Task: estimate the a mean-field microkinetic model on rev-vdW-DF2 (worse than guessing on published processes) result for thermal ALD of Mo on Mo(111) from MoCl5, then NH3 (doses: 10 Pa for 2 s then 100 Pa for 10 s, with 5 s purges) (remark: this model missed its lab check; saturation is unsure, as dense layers rebuild the surface; no growth of Mo, with solid MoN favoured; that may be false, as this functional puts deposition too far uphill).
Answer: net Mo loading per cycle at T = 200 °C 0.00 atoms/nm²

Q: What does a mean-field microkinetic model on r2SCAN+rVV10//rev-vdW-DF2 (worse than guessing on published processes) give for thermal ALD of MoSi2 on Si-terminated hexagonal MoSi2(10-11) from MoF5, then SiH4, then H2 (doses: 10 Pa for 2 s then 100 Pa for 10 s then 100 Pa for 10 s, with 5 s purges) (remark: this model missed its lab check; some by-products' volatility is assumed; saturation is unsure, as dense layers rebuild the surface; self-limited growth; the amount may depend on the film's assumed reach; the outcome rests on a by-product's vapour pressure, which is very unsure)?
A: The net Mo loading per cycle at T = 200 °C is 11 atoms/nm² and the net Si loading per cycle at T = 200 °C is 21 atoms/nm².

Task: estimate the a mean-field microkinetic model on rev-vdW-DF2 (worse than guessing on published processes) result for the Mo3Si film grown by thermal ALD from sequential Mo(C6H6)2 and SiH3N(CH3)2 exposures, in that order, on Si-terminated Mo3Si(110) (doses: 10 Pa for 2 s then 100 Pa for 10 s, with 5 s purges) (remark: this model missed its lab check; the model has no sink for the precursor's carbon, so any that stays limits growth; no growth of Mo3Si, with solid C favoured; that may be false, as this functional puts deposition too far uphill).
Answer: net Mo loading per cycle at T = 300 °C 0.00 atoms/nm², net Si loading per cycle at T = 300 °C 0.00 atoms/nm², net Mo loading per cycle at T = 400 °C 0.00 atoms/nm² and net Si loading per cycle at T = 400 °C 0.00 atoms/nm²